Simulation summary

HfFeIrGa in F-43m, #216 was studied in HSE06 hybrid DFT, where its calculated min. direct gap equals 1.117 eV, its polycrystalline shear modulus in the Voigt-Reuss-Hill approximation equals 127.8 GPa, its Young's modulus (Voigt–Reuss–Hill average) equals 320.2 GPa, its elastic constant C11 equals 353.6 GPa, its elastic constant C12 equals 147.2 GPa and its elastic constant C44 equals 147.4 GPa.
ordered Cd0.5Zn0.5Te in R3m, #160 (+4.5% shear strain between [1-100] and [0001]) was studied in DD-r²SCANH, where its calculated min. direct gap equals 1.724 eV.
Within HSE06 hybrid DFT, NaLi3S2 in P-4m2 is found to have a calculated min. direct gap of 4.485 eV.
Within GW (G0W0@PBE), rhombohedral BaTiO3 in R3m, #160 (at 16 GPa) is found to have a calculated min. direct gap of 3.361 eV. When BaTiO3 (tetragonal, P4mm) at ambient pressure is measured, the smallest direct gap is 3.05 eV (single crystal, 298 K, from k^2 extrapolation, optical absorption edge).
SnSi5 in P2/m, #10 was studied in mBJ, where its calculated min. direct gap equals 0.577 eV.
CsNaOsO4 in I-4, #82 was studied in HSE06 hybrid DFT, where its calculated min. direct gap equals 2.642 eV.
Within DFT (PBEsol), BaVAsO6 in P312, #149 is found to have a calculated min. direct gap of 1.412 eV.
In2ZrF6 in P-3m1, #164 was studied in HSE06 hybrid DFT, where its calculated min. direct gap equals 4.514 eV.
ordered CuTlSe1.5S0.5 in C2, #5 (at 4 GPa) was studied in B1WC (remark: doubtful: the k-mesh, or the interpolation on it, may be too coarse), where its calculated min. direct gap equals 0.356 eV.
KBiSSe in R3m, #160 was studied in r2SCAN meta-GGA, where its calculated min. direct gap equals 1.984 eV.
SrPb2Te3 in P-3m1, #164 was studied in HSE06 hybrid DFT, where its calculated min. direct gap equals 1.727 eV.
Within Hartree-Fock, K2SnMg2Te4 in C2/m, #12 is found to have a calculated min. direct gap of 6.404 eV.